Simulation summary

* Eu2Mo3O12 [Pba2]: r2SCAN+U bulk modulus 41 GPa
* (110) Cu4CoIn3Te8 surface [P-4], slab: large: r2SCAN adsorption energy of H by r2SCAN 0.23 eV, adsorption energy of CO by r2SCAN -1.30 eV, adsorption energy of H less that of CO by r2SCAN 1.53 eV